## monoclinic HfO₂ (space group P2₁/c, No. 14), Si(Hf)–Y(Hf) pair, charge 0, spin 1/2, about C1 symmetry, nucleus: Hf with 7 O at 2.02 to 2.32 Å, 2.12 Å from the atom with the most spin
r2SCAN on HSE06 geometries results
remark: a lower, rearranged state exists; the isotropic part lacks core polarization
isotropic component of the ¹⁷⁷Hf hyperfine tensor: -11.3 MHz
¹⁷⁷Hf anisotropic hyperfine parameter b (A∥ = a + 2b): 0.62 MHz